Calculated properties

1. silicon at the coherent interface between copper (111) and bilayer hexagonal BN, most energetically favourable site, 1 impurity atom per 0.66 nm², cell matching 1:1, misorientation 0°, strain on BN 0.7%/0.7%: r2SCAN+rVV10 (remark: an idealized interface, with no sites tried inside the BN) r_min(Si–Cu) measured from the solute 2.49 Å, r_min(Si–N) measured from the solute 3.25 Å, Bader charge on the Si solute atom 0.02 e, Hirshfeld magnetic moment of the Si solute 0.00 μB, silicon solute atomic volume from Voronoi analysis 13.7 Å³